Simulation summary

We ran HSE06 on the (101) surface of Ag₄Pd₅Mg in P4/mmm (6.2-Å-thick slab) and found that its electron work function is 4.4 eV.

When the (100) surface of Zn₂Ni₆Pt in C2/m (11.3-Å-thick slab) is calculated with vdW-DF, the electron work function is 3.9 eV.

When a (100) surface slab of InZrSc₂ (~13 Å slab cut parallel to {110} of the tetragonal parent structure, with Ti occupying the outermost Sc sites) is calculated with HSE06, the electron work function is 3.7 eV.

We ran vdW-DF-cx on the (110) surface of Ca2Au3Al4Si2 in Cmmm (12.2 Å film) and found that its electron work function is 3.8 eV.

We ran r2SCAN on the (11-20) surface of Pt3Ag in R-3m (8.3 Å film) and found that its electron work function is 4.9 eV.

We ran HSE06 on the (110) surface of CoRuMgGe in F4̄3m (14.6-Å-thick slab) and found that its electron work function is 4.1 eV.

We ran HSEsol on the (110) surface of ZrTi2Mn in P4/mmm (6.4 Å film) and found that its electron work function is 4.2 eV.

We ran HSE06 on the (0001) surface of AlCuW in P3₁12 (10.6-Å-thick slab) and found that its electron work function is 4.5 eV.

When the (10-10) surface of La3AuAl3Si2 in P-62m (12.5 Å film) is calculated with HSE06, the electron work function is 2.4 eV.

When the (101) surface of Zn₃Ca₂Sr in P4/mmm (10.5-Å-thick slab) is calculated with HSE06, the electron work function is 2.9 eV.

We ran PBEsol on the (100) surface of Hf₂B₃ in Cmcm (3.4-Å-thick slab) and found that its electron work function is 4.2 eV.

We ran BLYP on the (100) surface of Cu₂Ag₂Co₃ in I4mm (5.3-Å-thick slab) and found that its electron work function is 4.0 eV.

We ran r2SCAN+rVV10 on the (001) surface of Al₂Nb₃C in P4₁32 (3.5-Å-thick slab) (remark: doubtful) and found that its electron work function is 3.9 eV.

We ran r2SCAN on the (110) surface of VCsSe₃ in C222₁ (19.4-Å-thick slab) and found that its electron work function is 4.0 eV.

We ran HSE06 on the (001) surface of Ga₂InPd₈ in Immm (12.1-Å-thick slab) and found that its electron work function is 4.8 eV.

When the (100) surface of TaWAs₃ in C2/m (5.5-Å-thick slab) is calculated with HSE06 (remark: doubtful), the electron work function is 5.0 eV.

We ran PBEsol on the (110) surface of IrFeRuSi in F4̄3m (8.3-Å-thick slab) and found that its electron work function is 5.0 eV.

We ran rMS-RPBEl on a (110) surface slab of RhMg₂ (~11 Å thick, outermost Mg replaced by Ti) and found that its electron work function is 4.2 eV.

We ran HSE06 on the (010) surface of AgTeI in C2/m (6.3-Å-thick slab) (remark: doubtful: a missing or small moment may come from starting with too little spin, or none) and found that its electron work function is 5.7 eV.

When the (100) surface of AlCoTi in I4mm (7.0-Å-thick slab) is calculated with HISS, the electron work function is 3.9 eV.

When the (100) surface of Ru₂YGe₂ in I4/mmm (8.4-Å-thick slab) is calculated with BEEF-vdW, the electron work function is 4.5 eV.

When the (100) surface of BiSn₂Ga₂ in P4/mbm (8.6-Å-thick slab) is calculated with LDA, the electron work function is 4.5 eV.

When the point defect Bi_Hf (next to 6 Se) in a sheet of Zr₂Hf₃S₄Se₆ (substituted fraction x = 1/6) is calculated with TASK, the electron work function is 6.4 eV.

When the (010) surface of Cu₅AuPt₆ in Immm (10.9-Å-thick slab) is calculated with PBEsol, the electron work function is 5.4 eV.